Computed values

Formula, Space group, Theory, Result
Ba2FeTiO6, P3m1, r2SCAN+U, states at the Fermi level 0.17 per eV per atom
PtGeSeS2, C2/m, r2SCAN+rVV10, nearest neighbours (Ge–S) 2.24 Å; nearest neighbours (Pt–S) 2.33 Å; nearest neighbours (Ge–Se) 2.39 Å
HgMn5Cl12, C2/m, r2SCAN+U+rVV10, Curie temperature 8.8 K; mean field temperature 17 K; Curie Weiss temperature 14 K; magnon bandwidth 3.3 meV
Ce3NiPt2InSn2, Amm2, r2SCAN, states at Fermi level with spin-orbit coupling 1.19 per eV per atom
CuNiF2, R-3m, r2SCAN+U+rVV10, mean Bader basin volume (Cu) 22.8 Å³; mean Bader basin volume (Ni) 8.1 Å³; mean Bader basin volume (F) 12.2 Å³
C9H11FN6O2, P-1, r2SCAN+rVV10, "electrons per atom (filled shells, C 2p) 2.3; band centre from the valence band top (filled shells, C 2p) -5.74 eV; electrons per atom (filled shells, H 1s) 0.6; band centre from the valence band top (filled shells, H 1s) -6.71 eV; electrons per atom (filled shells, O 2p) 4.7; band centre from the valence band top (filled shells, O 2p) -3.22 eV"
Ni3Pt4Ga2, C2/m, r2SCAN, "electrons per atom (filled shells, Ni 3d) 8.8; band centre from the Fermi level (filled shells, Ni 3d) -1.87 eV; electrons per atom (filled shells, Pt 5d) 9.0; band centre from the Fermi level (filled shells, Pt 5d) -3.81 eV; electrons per atom (filled shells, Ga 4s) 1.2; band centre from the Fermi level (filled shells, Ga 4s) -7.85 eV"
NbMoB3, Cmcm, r2SCAN, permittivity at 633 nm (ε1) -14; permittivity at 633 nm (ε2) 23
Sr2CuOsO6, I4/m, r2SCAN, magnetic moment 0.1 μB per atom
MgNi4Al3, P4/mmm, r2SCAN, permittivity at 633 nm (ε1) -1.2; permittivity at 633 nm (ε2) 8.5
AgTa2Te4, Pm, r2SCAN+rVV10, mean Bader basin volume (Ag) 23.2 Å³; mean Bader basin volume (Ta) 16.0 Å³; mean Bader basin volume (Te) 31.1 Å³
Zr6CCl14, Cmce, HSE06, calculated band gap 1.9 eV
NbSeI3, C2/c, HSE06, calculated band gap 1.5 eV
Na3Th(CO3)4, R32, r2SCAN shifted to the HSE06 gap, refractive index at long wavelengths 1.72; electronic permittivity 2.95; refractive index at 589 nm 2.14; birefringence at long wavelengths 0.317; birefringence at 589 nm 0.903; onset of direct absorption at 1 per μm 2.06 eV
Sc6Si2TeSe3, C2/m, r2SCAN, reflectance (450 nm) 35 %; reflectance (550 nm) 36 %; reflectance (633 nm) 41 %; reflectance (650 nm) 41 %
Mg3Hf2TiN6, C2/m, r2SCAN shifted to the HSE06 gap, refractive index at long wavelengths 2.74; electronic permittivity 7.48; refractive index at 589 nm 2.99; birefringence at long wavelengths 0.277; birefringence at 589 nm 0.372; onset of direct absorption at 1 per μm 2.71 eV
CaTa2O6, Fm-3m, r2SCAN, mean Bader charge (Ca) 1.67 e; mean Bader charge (Ta) 3.07 e; mean Bader charge (O) -1.30 e
SrAt2·2H2O, C2/c, HSE06, calculated band gap 3.0 eV
Ag5Te6, C2/m, r2SCAN+rVV10, volume 26 Å³ per atom
LaSnSb2, P4/mmm, r2SCAN+rVV10, formation energy -0.7 eV per atom
CdTeO4, P2/c, r2SCAN shifted to the HSE06 gap, calculated onset above band gap 0.70 eV; onset of direct absorption at 10 per μm 4.05 eV; direct absorption at 589 nm 0.00 per μm; efficiency of an ideal solar cell 0.5 μm thick by direct absorption 3.9 %
K2WO2F4, C2/m, r2SCAN, field gradient Vzz (K) 0.66 ×10²¹ V/m²; field gradient's asymmetry (K) 0.16; quadrupole coupling size (K) 0.958 MHz; highest NQR line (K) 0.481 MHz; field gradient Vzz (W) -102 ×10²¹ V/m²; field gradient's asymmetry (W) 0.06
NaBa4B10O18BrF2, P21/c, r2SCAN, electron effective mass 0.84 electron masses
K6O2S, C2/m, r2SCAN+rVV10 shifted to the HSE06 gap, calculated onset above band gap 0.20 eV; onset of direct absorption at 10 per μm 2.98 eV; direct absorption at 589 nm 2.3 per μm; efficiency of an ideal solar cell 0.5 μm thick by direct absorption 20.9 %